compound & symmetry & system & functional & remark & result & measured \\
\hline
zinc titanium nitride & I-42d, no. 122 & neutral Zn vacancy, periodic cell with 40 atoms & PBEsol & doubtful: the moment doesn't fit the electron count, so bands are partly filled on this k-mesh & theoretical widest gap near the Fermi level 1.595 eV; theoretical gap between filled and empty levels 0.000 eV & - \\
SrCaNI & P6$_{3}$mc, no. 186 & neutral I vacancy, periodic cell with 32 atoms & MGGAC & - & theoretical widest gap near the Fermi level 0.944 eV; theoretical gap between filled and empty levels 0.510 eV & - \\
β1-potassium hexafluorouranate(IV) & - & - & HSE06 & doubtful & theoretical widest gap near the Fermi level 3.535 eV & - \\
Pt2S3Se & - & sheet & WC & - & theoretical widest gap near the Fermi level 1.611 eV; theoretical gap between filled and empty levels 1.611 eV & - \\
WCl$_{2}$Br$_{2}$ & Immm, no. 71 & neutral W-on-Br antisite (site 1 of 2), periodic cell with 30 atoms & r²SCAN+rVV10 & doubtful & theoretical widest gap near the Fermi level 0.200 eV & - \\
sodium cadmium bromide Na$_{2}$CdBr$_{4}$ & Cmmm, no. 65 & - & HSE06 & - & theoretical widest gap near the Fermi level 4.371 eV; theoretical gap between filled and empty levels 4.371 eV & - \\
CdI2-type hafnium diselenide & - & La-on-Hf substitution, substitution level 1/9 & MVS & - & theoretical widest gap near the Fermi level 1.302 eV; theoretical gap between filled and empty levels 0.000 eV & undoped HfSe2 (P-3m1): band gap = 1.1 eV \\
yttrium scandium indium nitride YSc$_{4}$In$_{3}$N$_{8}$ & P2/m, no. 10 & O-on-N substitution (next to 4 In and 2 Sc), substitution level 1/16 & r2SCAN & - & theoretical widest gap near the Fermi level 1.450 eV; theoretical gap between filled and empty levels 0.000 eV & - \\